Calculated properties

GaSb(110) at zero adsorbate coverage, etch step (*Br)(*Sb)GaBr2 → the surface without it + GaBr3(g) (GaBr3 leaving; once the site has reacted with 3 Br2), cell area 1.58 nm²
functional: r2SCAN+rVV10
remark: other bonds change too
zero-point correction to the reaction energy (to the separated products): -0.02 eV

gaseous Co(CO)2(NO)(py)⁺, doublet, cation of: dicarbonyl(nitrosyl)(pyridine)cobalt
functional: ωB97X-D3(BJ)
zero-point energy: 3.106 eV

Ta at the Σ3 (111)[1-10] symmetric tilt grain boundary (coherent twin) in fcc Rh, substituting for Rh, 1.33 solute atoms per nm²
functional: LAK + Landauer transport
remark: the same calculation in r2SCAN missed its lab check on pure metals' clean boundaries; may not be converged
specific resistance added to the clean boundary's: 0.0694 fΩ m²
specific resistance: 0.137 fΩ m²
mean electron reflection probability: 23.4 %
Landauer conductance per area: 1.714 ×10¹⁵ S/m²

the reaction WCl6* → WCl5* + Cl* on Si-terminated tetragonal WSi2(112) precovered with 14.5 Si per nm², 1.24 nm² cell
functional: rev-vdW-DF2
remark: this method puts whole depositions too far uphill; the layer rearranges into a lower form than its reference; an adsorbed state may be short-lived; the surface itself rearranges; the search may have missed a lower arrangement of the layer
reaction energy (each species adsorbed separately): -1.64 eV

amorphous-phase Hf₂Si₂O₅N₂, reaction Si-O + HCl → Si-Cl + H-O of one molecule with one Si-O bond, min. found across such bonds
functional: r2SCAN on r2SCAN+rVV10 geometries
remark: the same calculation in r2SCAN+rVV10 missed its lab check on reaction energies; a learned potential made the glass; the search is unsure in glasses with a metal; the attacked bond doesn't fully break
reaction energy (from the free gas and the empty glass, negative if favourable): 0.19 eV

SiO₂ in a low-density amorphous state, reaction Si-O + HCl → Si-Cl + H-O of one molecule with one Si-O bond, at a typical Si–O–Si linkage of 123°, breaking bond 1.62 Å, target Si bonded to 4 O, leaving O to 2 Si
functional: r2SCAN+rVV10
remark: not checked against measurements; the glass is a bond-switching model
energy of the molecule beside the bond before it reacts (relative to the free gas and the empty glass): -0.34 eV

oxygen interstitial (O_i) in amorphous Ga-Zn oxide with Ga:Zn = 1:5
functional: DFT-r2SCAN
remark: a learned potential made the glass; not checked against measurements; it may sooner change its charge at most sites; a lower hop is often missed
standard deviation over sites of the lowest single-hop barrier (charge 0, the O-O bond passes to another pair of O): 0.29 eV

an O vacancy near the interface of GeO2 on Ge(001), 0.6 Å into the amorphous GeO2 from interface 1, total charge 0, reaction: among the atoms of Ge-Ge + HCl, a step that breaks Ge-Ge and O-H and forms Ge-Cl, Ge-O, Ge-H and Ge-O
functional: DFT-r2SCAN
remark: one path at one site in one model; a more direct path may be much lower; may include a change elsewhere in the stack; not checked against measurements
forward barrier: 0.42 eV
reverse barrier: 2.13 eV

cubic In₂O₃, Ti(In)-Si(In) pair, C1-symmetric defect with net charge +2
functional: HSE06 at r2SCAN's lattice
mean distance from Si to 4 O neighbours (for the defect's Si): 1.687 Å

GaAl₇N₈ (space group #8), Sr(Al), ordered-alloy cell, site 2a, N coordination number 4, mean interatomic distance to these N atoms 1.90 Å
functional: DFT-r2SCAN
distance from the Sr atom to its nearest neighbour, N (charge 0): 2.28 Å
displacement of the Sr atom from the lattice site (charge 0): 0.17 Å
distance from the Sr atom to its nearest neighbour, N (charge -1): 2.31 Å
displacement of the Sr atom from the lattice site (charge -1): 0.01 Å

HfZrO₄ (space group #7), N(O)-Mg(Hf) pair, polar orthorhombic phase, alternating Hf/Zr (001) layers, charge state +2, S = 1/2, O site coordinated by 2 Hf and 1 Zr (average distance 2.11 Å), approximately C1 symmetry
functional: PBEsol on HSE06 geometries
net spin on all the Hf atoms: 0.01 electrons
net spin on all the Mg atoms: 0.01 electrons
net spin on all the N atoms: 0.53 electrons
net spin on all the O atoms: 0.42 electrons
net spin on all the Zr atoms: 0.03 electrons

Nb at the Σ3 (112)[1-10] symmetric tilt grain boundary in fcc Cu, one solute atom per 0.63 nm²
functional: DFT-PBEsol
remark: only its sign in r2SCAN was checked against measurements
Rice-Wang change in the work of separation per solute atom (negative if embrittling) (solute left where the cleavage finds it): 0.42 eV